Calculations on gaseous AsCl2(OtBu) (name: (tert-butoxy)dichloroarsine) with binary-encounter-Bethe (BEB) theory on G0W0 levels//ωB97X-D3(BJ) (remark: not checked against measurements) yield a total electron-impact ionization cross section at 12 eV of 0.454 Å², a total electron-impact ionization cross section at 15 eV of 2.92 Å², a total electron-impact ionization cross section at 20 eV of 8.35 Å², a total electron-impact ionization cross section at 30 eV of 16.1 Å², a total electron-impact ionization cross section at 50 eV of 22.3 Å² and a total electron-impact ionization cross section at 70 eV of 23.5 Å².